Calculated properties

Crystal & Case & Method & Remark & ¹⁷O NMR quadrupolar coupling parameter C_Q [MHz] \\
\hline
low-density amorphous InGaZnO4 (5.53 g/cm³) & O atom (bonded to 1 In, 1 Ga and 1 Zn; 2.89 Å from the defect) at interstitial H (charge -1; as a hydroxyl; nearest metals Ga at 2.4 Å, Ga at 2.5 Å, Zn at 2.5 Å, Zn at 2.7 Å and In at 2.9 Å) & LAK on r²SCAN geometries & such values missed their lab check; a learned potential made the glass; metals trap two of the electrons, and in HSE06 such forms are almost never as stable as charge +1; includes a lasting rearrangement of the glass & 3.59 \\